When the (010) surface of NaY2S3 [Immm] is calculated with r²SCAN, the workfunction is 2.1 eV.
When the In9OSn7Te15 (02-21) surface [R3m, rhombohedral] is calculated with r²SCAN (remark: on the In4Sn4Te7 side of (02−21), O next to In, H to O), the r2SCAN final-state (FS) energy of H2O split into neighbouring adsorbates is -1.01 eV.
When Zn2Be3Si5N10 [Pc] is calculated with r²SCAN, the ρ_calc is 3.99 g/cm3, the ΔE vs. competing phases is 34 meV/atom and the cohesive energy is 5.47 eV atom⁻¹.
We ran r²SCAN on V3O4 [Fd-3m] and found that its ΔE_f is -2.5 eV atom⁻¹.
When PdPt2As (palladium platinum arsenide) [Cmcm, orthorhombic] is calculated with r²SCAN, the ΔE_f is -0.2 eV atom⁻¹.
We ran r²SCAN on yttrium oxyorthogermanate (Y2GeO5) [C2/c, monoclinic] and found that its ΔE_f is -3.2 eV atom⁻¹.
When the AlB26C6MgN20Na (0001) surface [P3, trigonal] is calculated with r²SCAN (remark: may be polar), the γ_surf is 0.1 J/m2.
We ran HSE06 (on a learned potential's structures, which DFT didn't relax again where its forces were small, with any size correction from that potential's own relaxations, and in HSE06's lattice) on wulfenite (PbMoO4) [I41/a] (ion: O, by: vacancy, directions: 1) (remark: here with no correction for the supercell's size) and found that its HSE06 migration energy for vacancy-mediated O diffusion along the most favorable pathway is 0.65 eV.
We ran rev-vdW-DF2 on calcium telluride (CaTe) [P63/mmc, hexagonal] and found that its ρ_calc is 4.34 g/cm3. Experiment gives CaTe (B1, Fm-3m) a density of 4.33 g/cm³.
When LiCaB10 (lithium calcium boride) [Cmmm, orthorhombic] is calculated with r²SCAN, the cell volume per atom is 9 Å3/atom.
When KTaN2 [Cmce] is calculated with r²SCAN, the ρ_calc is 5.12 g/cm3 and the cohesive energy is 5.58 eV atom⁻¹.
When Cd2Al4Cr3Te12 (cadmium aluminum chromium telluride) [C2/m, monoclinic] is calculated with r2SCAN+rVV10 (remark: the magnetic order is undecided), the largest local moment is 3.42 Bohr magnetons, the J_s is 0.18 T, the Fermi-level spin polarization magnitude is 100 % and the energy of the lowest non-ferromagnetic order relative to the ferromagnetic state is 2 meV per magnetic atom.
We ran r²SCAN on NiPb [P4/nmm] and found that its ρ_calc is 10.62 g/cm3, its ΔE vs. competing phases is 47 meV/atom, its cohesive energy is 3.69 eV atom⁻¹ and its density of states at the Fermi level is 0.80 per eV per atom.
When Mn8O33Sb16 [P1, triclinic] is calculated with a learned potential, harmonic, on a structure that the potential relaxed and DFT didn't, the wavenumber of the lowest-lying q = 0 optical phonon computed with an ML potential (negative for an unstable mode) is 35 1/cm, the highest zone-centre mode wavenumber from an ML force field neglecting LO/TO splitting is 798 1/cm, the lowest phonon frequency at cell-doubling wavevectors from a machine-learning potential (negative if imaginary) is 19 1/cm, the MLIP minimum phonon frequency ω_min (negative if imaginary, otherwise 0) is 0 1/cm, the upper limit of the phonon spectrum predicted by an ML potential is 801 1/cm and the mean phonon frequency ⟨ω⟩ (MLIP) is 317 1/cm.
When Sn3XeO40H88Cl24 [P-1] is calculated with r2SCAN+rVV10 (remark: the magnetic order is undecided), the net magnetic moment μ is 0.0 μB/atom.
We ran r²SCAN on CsCu6O8 (cesium copper oxide) [Pmmm, orthorhombic] and found that its ΔE_f is -0.8 eV atom⁻¹.
When AlF32Ga6In8Mo [P2/m, monoclinic] is calculated with r2SCANh, the ΔE_f is -2.6 eV atom⁻¹.
When GaNbO48Si22 [P1, triclinic] is calculated with r2SCAN+rVV10, the B_0 is 41 GPa.
We ran r²SCAN on the Co-Ir-Pt compound Co4IrPt4 [Cmmm, orthorhombic] and found that its largest local moment is 2.28 Bohr magnetons, its J_s is 1.04 T, its Fermi-level spin polarization magnitude is 46 % and its energy of the lowest non-ferromagnetic order relative to the ferromagnetic state is 10 meV per magnetic atom.
When LiMg3Ti7SiO16 [P1] is calculated with r2SCAN+U, the largest local moment is 0.68 Bohr magnetons, the J_s is 0.00 T and the energy of the lowest non-ferromagnetic order relative to the ferromagnetic state is -9 meV per magnetic atom.
When Zr3Pt2C2 (zirconium platinum carbide) [R-3m, rhombohedral] is calculated with r²SCAN, the ΔE_f is -0.8 eV atom⁻¹.
We ran r2SCAN+U ΔSCF, scaled to measurement on Ba4HI2Lu2O7Sc [I4mm, tetragonal] and found that its estimated position of the lowest-energy 4f–5d absorption of trivalent cerium is 2.32 eV.
When ordered Hf0.5Zr0.5Br4 [P2, monoclinic] is calculated with HSE, the calculated smallest direct band-gap energy E_g,dir is 4.02 eV.
When a neutral Ni vacancy in W2NiPt3 [Pma2] (Ni-rich) is calculated with r²SCAN, the ΔE_f is 1.8 eV.
When Li2Ni6O7 (lithium nickel oxide) [R-3m, rhombohedral] is calculated with r2SCAN+U+rVV10, the cell volume per atom is 9 Å3/atom.
We ran HSE06 with spin-orbit coupling where it matters, averaged at 300 K, over all directions on CdBeSe2 (cadmium beryllium selenide) [P41212, tetragonal] and found that its ⟨m_h*⟩ (HSE06) is 0.96 m₀.
When Pa3Si (protactinium silicide) [Pm-3m, cubic] is calculated with r²SCAN, the calculated VBM–CBM gap is 0.0 eV.
We ran r²SCAN on the (11-21) surface of Zr-Cu-Zn compound ZrCu2Zn3 [P6/mmm, hexagonal] and found that its γ_surf is 1.6 J/m2.
We ran HSE on K15Sc7Ir8O30 [C2/m] and found that its calculated VBM–CBM gap is 3.7 eV.
When the (01-12) surface of CuGe6Te7 [R3] is calculated with r2SCAN+rVV10, the γ_surf is 0.4 J/m2.
We ran r²SCAN on the neutral point defect Va_O in ordered Hf0.5Zr0.5O2 [P21, monoclinic] (O-rich) and found that its ΔE_f is 6.6 eV.
When AgNb2F12 (silver niobium fluoride) [P-1, triclinic] is calculated with r2SCAN+rVV10, the G-modulus is 12 GPa and the modulus of elasticity in tension is 30 GPa.